First-principles data

Calculations on a Ga dangling bond (backed by three As) with added Cl near the interface of HfO2 on GaAs(110) (0.9 Å into the GaAs from interface 2, the lower (110) face of GaAs against HfO2) with HISS (remark: one site in one model; shallow levels aren't counted; a lower structure may be missing; the passivant also bonds to other atoms) yield a stable charge across the gap of GaAs of 0.00 e.